{"formula": "bare GaN(10-10) surface", "case": "recoil ejection of N from the surface, kick 50° from the outward normal at a random open azimuth to the N atom, which has 3 N-Ga bonds to the surface and is outermost, 0.99 nm² cell at 0 K, one trajectory after a recoil of 8.592 eV", "xc": "r2SCAN molecular dynamics", "maximum force opposing ejection of the N atom [eV/Å]": 3.56, "height of the N atom above its initial position when the force peaks [Å]": 1.02, "polar angle of the outgoing velocity as the N comes free [deg]": 58, "lateral kinetic energy of the N atom as it clears the surface [eV]": 1.00, "slab KE as N clears the surface [eV]": 0.63, "maximum substrate atom displacement at the moment of N escape [Å]": 0.46}